{"formula": "orthorhombic KTlCu2Cl4", "sg": "I222", "case": "(100) slab, film thickness 11.0 Å", "xc": "DFT-PBEsol", "valence band maximum below the vacuum level [eV]": 5.95}
{"formula": "rhombohedral CuAl4", "sg": "R-3m", "case": "(10-11) slab, film thickness 7.3 Å", "xc": "hybrid DFT (HSE06)", "remark": "doubtful: it includes the strain energy of another functional's geometry", "specific surface energy [J/m²]": 0.97}
{"formula": "trigonal Sr2Ni3", "sg": "P-3m1", "case": "(11-20) slab, film thickness 8.1 Å", "xc": "DFT (r2SCAN)", "average nearest-neighbor distance [Å]": 2.475, "distance between the top and bottom atomic planes of the slab [Å]": 6.471, "shortest nearest-neighbor distance [Å]": 2.298}
{"formula": "Ca2CuO2Cl2", "sg": "I4/mmm", "xc": "r2SCAN+D3(BJ)", "density of states N(E) averaged over approximately E_F ± 0.2 eV [states/eV per atom]": 0.119}
{"formula": "monoclinic TaMo", "sg": "C2/m", "xc": "r2SCAN+SOC", "remark": "doubtful: it includes the strain energy of another functional's geometry", "formation enthalpy [eV/atom]": -0.17}
{"formula": "monoclinic Sc5O2", "sg": "C2/c", "xc": "DFT (LDA)", "remark": "doubtful: it includes the strain energy of another functional's geometry", "formation enthalpy [eV/atom]": -1.90}
{"formula": "tetragonal Cd2Sn2SeS2Te", "sg": "P4mm", "xc": "DFT-PBEsol", "computed electronic band gap [eV]": 0.00}
{"formula": "Ti5Ga2C3", "sg": "R-3m", "case": "Si substituting for Ga, 1 in 8", "xc": "r2SCAN+SOC", "density of states N(E) averaged over approximately E_F ± 0.4 eV [states/eV per atom]": 0.303}
{"formula": "cubic TiNbWAl", "sg": "F-43m", "case": "W_Nb[0] center, vs. pure elements, 32 atoms/cell", "xc": "DFT-PBEsol", "energy of formation [eV]": 0.38}
{"formula": "triclinic Cu2WO4", "sg": "P-1", "xc": "DFT (r2SCAN)", "formation enthalpy [eV/atom]": -1.49}
{"formula": "Pt2B", "sg": "P63/mmc", "case": "Ir substituting for Pt, 1 in 16", "xc": "HISS", "density of states N(E) averaged over approximately E_F ± 0.4 eV [states/eV per atom]": 0.356}
{"formula": "rhombohedral CoAuSn6", "sg": "R-3", "xc": "DFT-PBEsol", "remark": "without LO-TO splitting", "highest Γ-point phonon frequency [cm^-1]": 252}
{"formula": "cubic Rh3Sn", "sg": "Pm-3m", "case": "In_Sn center, on 1 of 8 sublattice sites", "xc": "PET-OMat-S (machine-learned potential)", "substitutional energy [eV]": 0.55}
{"formula": "triclinic HfTi5N4", "sg": "P-1", "case": "V_N[0] center (next to 1 Hf and 5 Ti), 30-atom supercell", "xc": "hybrid DFT (HSE06)", "density of states N(E) averaged over approximately E_F ± 0.4 eV [states/eV per atom]": 0.417}
{"formula": "YZr3Cu2", "sg": "P4mm", "xc": "r2SCAN+D3(BJ)", "density of states N(E) averaged over approximately E_F ± 0.4 eV [states/eV per atom]": 0.845}
{"formula": "rhombohedral MgCd3STe3", "sg": "R3m", "case": "(11-20) slab, film thickness 8.9 Å", "xc": "DFT (LDA)", "remark": "doubtful: it includes the strain energy of another functional's geometry", "specific surface energy [J/m²]": 0.38}
{"formula": "monoclinic MgCdZnO3", "sg": "C2/m", "case": "In_Cd center, 25% In substitution", "xc": "r2SCAN+D4", "computed widest band gap in the vicinity of the Fermi level [eV]": 0.887, "computed occupied-unoccupied gap [eV]": 0.000}
{"formula": "rhombohedral Sc4RuCu2Ga", "sg": "R-3m", "case": "Sn_Ga center, on 1 of 4 sublattice sites", "xc": "optB88-vdW", "remark": "doubtful: it includes the strain energy of another functional's geometry", "substitutional energy [eV]": 0.14}
{"formula": "trigonal MgHgZnS3", "sg": "P3m1", "case": "Mg_i[0] center, 48-atom supercell", "xc": "hybrid DFT (HSE06)", "computed widest band gap in the vicinity of the Fermi level [eV]": 0.725, "computed occupied-unoccupied gap [eV]": 0.725}
{"formula": "Ba2In2O5", "sg": "Ima2", "case": "Pb substituting for In (6-fold site), 1 in 8", "xc": "vdW-DF-C09", "remark": "doubtful", "net magnetic moment of the simulation cell (spin only) [Bohr magnetons]": 0.084, "largest single-site spin moment (m_max) [Bohr magnetons]": 0.019}
{"formula": "cubic aluminium antimonide", "xc": "hybrid DFT (HSE06)", "computed widest band gap in the vicinity of the Fermi level [eV]": 1.845, "computed occupied-unoccupied gap [eV]": 1.845, "experimental value": "band gap 1.62 eV (300 K)"}
{"formula": "cubic YGaF6", "sg": "Fm-3m", "xc": "DFT (r2SCAN)", "V/N [A^3/atom]": 16.7}
{"formula": "RuCo5Cu2", "sg": "P-6m2", "xc": "AM05", "density of states N(E) averaged over approximately E_F ± 0.4 eV [states/eV per atom]": 1.041, "spin polarisation in the vicinity of the Fermi level [%]": -30.96, "largest single-site spin moment (m_max) [Bohr magnetons]": 1.561}
{"formula": "rhombohedral TlAsTe2", "sg": "R3m", "case": "(11-20) slab, film thickness 10.4 Å", "xc": "optB88-vdW", "valence band maximum below the vacuum level [eV]": 4.69}
{"formula": "V5S8", "sg": "C2/m", "case": "F substituting for S (site 2 of 3), 1 in 16", "xc": "DFT-PBEsol", "substitutional energy [eV]": -1.69}
{"formula": "orthorhombic TaNb5W4Mo4", "sg": "Amm2", "xc": "DFT-PBEsol", "computed electronic band gap [eV]": 0.00}
{"formula": "orthorhombic Ag4Zn2Al", "sg": "Cmmm", "case": "Si_Al center, on 1 of 4 sublattice sites", "xc": "hybrid DFT (HSE06)", "remark": "doubtful", "density of states N(E) averaged over approximately E_F ± 0.4 eV [states/eV per atom]": 0.229}
{"formula": "orthorhombic MoPt2", "sg": "Cmcm", "case": "O_i[0] center, 36-atom supercell", "xc": "DFT (r2SCAN)", "largest atomic shift in the host crystal [Å]": 0.376}
{"formula": "tetragonal RhNi", "sg": "I41/amd", "case": "(100) slab, film thickness 7.2 Å", "xc": "HSEsol", "remark": "doubtful: it includes the strain energy of another functional's geometry", "specific surface energy [J/m²]": 2.81}
{"formula": "FeIn2S4", "sg": "I-42m", "case": "(101) surface, 14.8 Å film", "xc": "PBEsol+DMFT", "maximum long-time d-shell magnetic moment in the paramagnetic phase [Bohr magnetons]": 3.321, "instantaneous d-shell moment (maximum over sites) [Bohr magnetons]": 3.400}
{"formula": "cubic Zr3TiO", "sg": "Pm-3m", "case": "V_Ti[0] center, vs. pure elements, 35 atoms/cell", "xc": "DFT-PBEsol", "energy of formation [eV]": 2.48}
{"formula": "Rh3Pt", "sg": "P4/mmm", "case": "(110) surface, 5.7 Å film", "xc": "DFT-PBEsol", "work function φ [eV]": 5.22}